Simulation summary

DFT-r2SCAN run on amorphous Zr65Ta24Ti11 oxide (remark: a learned potential made the glass) finished: static relative permittivity εr = 23.7
DFT-r2SCAN run on non-crystalline Si28.2Al3.4P2O66.4 (remark: a learned potential made the glass) finished: static relative permittivity εr = 3.98